Computed values

Within hybrid DFT (HSE06), a (100) film of MnGe4Se5 (about 9 Å thick) is found to have a magnetic moment of 0.50 μ_B/atom.
A thin film exposing the (101̄0) face of Ca₃MnGa₃Ge₂ (ca. 12 Å thick, in the ordered crystal's own setting, outermost Ca sites occupied by Y) was studied in DFT (r2SCAN), where its magnetic moment equals 0.43 μ_B/atom.
A (110) slab of MgNbCo₂ (Fm3̄m) (10.6 Å thick) was studied in DFT (PBEsol), where its magnetic moment equals 0.00 μ_B/atom.
Within HISS, a (101̄0) slab of CoPt₂ (P6̄2m) (6.3 Å thick) is found to have a magnetic moment of 1.06 μ_B/atom.